First-principles data

DFT-PBEsol predicts that the (100) facet of SnPtTe<sub>4</sub> [C2/m, monoclinic] (16.4-Å-thick slab) has a mean distance to the nearest neighbour of 2.749 Å, a distance between the film's outermost nuclei of 14.11 Å and a shortest distance between two atoms of 2.685 Å. PBEsol+D3(BJ) gives the (100) facet of Ga<sub>2</sub>AlAsSb<sub>2</sub> [Imm2, orthorhombic] (6.4-Å-thick slab) a theoretical band gap of 0.00 eV. DFT-PBE gives Cs<sub>2</sub>PdBiAs [Amm2, orthorhombic] an electron effective mass of 0.31 m_e. DFT-PBEsol predicts that the (11-20) facet of CoCuSbAs [P3m1, trigonal] (7.6-Å-thick slab) has a density of states within about 0.2 eV of the Fermi level of 0.535 states/eV per atom. DFT-r2SCAN predicts that the (010) facet of TiSi [Cmmm, orthorhombic] (6.3-Å-thick slab) has a surface energy of 1.16 J/m2. DFT-PBE gives N substituting for O (5-fold site) in Sr2CuTeO6 [I4/m] (16.7% N) (remark: doubtful: the moment doesn't fit the electron count, so bands are partly filled on this k-mesh) a net spin moment of the cell of 1.863 μB and a largest spin moment on one atom of 0.584 μB. PBEsol+D3 gives the (110) surface of 3C-SiC [F-43m] (9.2 Å film, hydrogen-capped) an electron affinity of 3.19 eV. PBE+D3(BJ) predicts that the (001) facet of bridgmanite (MgSiO<sub>3</sub>) (9.5-Å-thick slab) (remark: doubtful: it includes the strain energy of another functional's geometry) has a surface energy of 1.74 J/m2.